HSE06 run on ZnCuY4 in No. 123 finished: computed E_gap = 0.0 eV
HSE06 run on Al5PtRu4 in No. 123 (remark: without LO-TO splitting) finished: highest-frequency Γ mode without LO–TO splitting = 377 cm⁻¹